{"formula": "a free-standing (111) film of 8 cation layers cut from polar orthorhombic (Pca21) HfO2", "case": "polar axis c, with 4 × (O replaced by 2 F) on each face per 45 Å² cell", "xc": "r²SCAN+rVV10", "remark": "not checked against measurements; includes the effect of the field from its faces' net charge", "slab excess energy over the bulk crystal and isolated HF and H2O at 0 K, divided by the combined area of both faces [J/m2]": -0.751, "E_form referenced to monoclinic P21/c bulk and free molecular HF and H2O at 0 K [meV per cation]": -86.8, "ΔE per O → 2 F exchange vs. the bare slab (HF in, H2O out, negative if favorable) [eV]": -1.845}
{"formula": "gaseous Si(nBu)Cl2", "case": "name: butyldichlorosilicon", "xc": "ωB97M-V//ωB97X-D3(BJ)", "remark": "not checked against measurements", "IP_vert [eV]": 8.00, "adiabatic ionization potential [eV]": 6.63, "EA_v [eV]": 1.34, "VDE (anion) [eV]": 3.00}
{"formula": "HCl/r-GeO2(110) (clean)", "case": "coverage 0.93 per nm², reacted: split into Cl (on Ge) and H (on O), 1 Cl-H bond opened", "xc": "r²SCAN+rVV10", "shortest Cl_ads–Ge_surf bond distance [Å]": 2.23, "shortest H_ads–O_surf bond distance [Å]": 0.98, "shortest hydrogen bond donated by surface O-H groups, H···Cl distance [Å]": 2.22}
{"formula": "bilayer of WSSe (Se-W-S from the bottom) on MoSSe (S-Mo-Se from the bottom) sliding from AbA BaB to AbA CbC stacking", "case": "bottom-up stacking notation, uppercase anions, strained into a commensurate 1×1 cell", "xc": "optB86b-vdW", "remark": "not checked against measurements", "lattice parameter [Å]": 3.229, "change in electrostatic potential difference across the slab (vacuum above minus vacuum below) [mV]": -4.3, "switchable P_2D (half the absolute change in vertical dipole per area) [pC/m]": 0.019}
{"formula": "an O vacancy holding one H in amorphous Ga-Zn oxide (Ga:Zn = 5:1)", "xc": "HSE06 (relaxed in HSE06)", "remark": "a learned potential made the glass; not checked against measurements", "σ_sites of the minimum single-hop barrier for H moving from a metal to a hydroxyl, q = +1 [eV]": 0.26, "standard deviation over sites of the lowest single-hop migration barrier for H moving between metal atoms, charge state +1 [eV]": 0.53}
{"formula": "gaseous Fe(O2CH)2", "case": "name: bis(formato)iron", "xc": "ωB97M-V//ωB97X-D3(BJ)", "Fe 3d component of the MO hosting the attached electron after anion rearrangement [%]": 52, "Fe 4s component of the MO hosting the attached electron after anion rearrangement [%]": 44, "RMS radius of the excess-electron orbital in the rearranged anion [Å]": 1.5}
{"formula": "the gas-phase dissociation Zr(SH) → Zr + SH", "xc": "ωB97M-V//ωB97X-D3(BJ)", "remark": "not checked against measurements; a ground state's spin is unsure; an atom's spin-orbit lowering may be too small; the neutral has a lower form", "bond strength (BDE, 0 K) [eV]": 3.41}
{"formula": "alpha-Al2O3", "case": "As(Al) center, charge +1, spin 1/2, about C3 symmetry, nucleus: O with 3 Al at 1.89 to 2.02 Å and 1 As at 2.00 Å, 2.0 Å from the atom with the most spin, mean of 3 alike", "xc": "DD-PBE0 on HSE06 geometries", "remark": "this charge is never the stable one; the sign means little, as η is near 1", "¹⁷O quadrupole coupling constant [MHz]": 3.20}